Crystal & System & Method & Remark & Parent bulk phase energy with the monoclinic (P21/c) bulk set to zero [meV per cation] \\
\hline
T-phase (P42/nmc) ZrO$_{2}$ (110) film with 2 layers of metal ions and vacuum on both sides & 2 O removed from each face of the 26 Å² slab cell with 2 F added for each one, indexed using cell edges of 3.6, 3.6 and 5.2 Å & one-shot HSE06 on r2SCAN+rVV10 orbitals and geometries & not checked against measurements & 96.6 \\
T-phase (P42/nmc) Hf$_{0.5}$Zr$_{0.5}$O$_{2}$ (001) film with 2 layers of metal ions and vacuum on both sides & indexed on a 3.6 × 3.6 × 5.2 Å cell, Hf and Zr in alternate planes, in-plane lattice relaxed, with areas as cut, bare, held to its symmetry & r2SCAN on r2SCAN+rVV10 geometries & not checked against measurements & 113.7 \\